Computed values

We ran GFN1-xTB (tight binding) on Al2PAs (P2_13, no. 198) and found that its Vickers hardness (empirical estimate) is 5.451 GPa, its longitudinal speed of sound in a polycrystal is 5.805 km/s, its transverse speed of sound in a polycrystal is 3.253 km/s and its elastic Debye temperature is 400.8 K.